First-principles data

CsHgBi intermetallic [P6$_{3}$/mmc, No. 194] by r²SCAN+rVV10 => magnetic moment per atom 0.00 μB/atom